ordered InP0.25As0.5Sb0.25 [Pmm2, No. 25], neutral In vacancy (next to 2 As and 2 P), supercell of 32 atoms | HSEsol (remark: doubtful) | net μ_spin per cell: 3 Bohr magnetons
beta-lithium antimonide, neutral Sb vacancy, supercell of 64 atoms | r²SCAN+D3(BJ) (remark: doubtful) | net μ_spin per cell: 0.499 Bohr magnetons | largest single-site spin moment (m_max): 0.009 Bohr magnetons